Simulation summary

We ran GGA-PBEsol on interstitial N at the (011) twin boundary in MnP-type NiSi (one solute atom per 0.66 nm²) (remark: not checked against measurements) and found that its interstitial segregation energy from bulk NiSi at the lowest-energy segregation site (negative if exothermic) is -0.42 eV.